Computed values

Compound & Symmetry & Theory & Calculated band gap [eV] \\
\hline
CuAsO3 & Pmma & DFT-HSE06 & 1.08 \\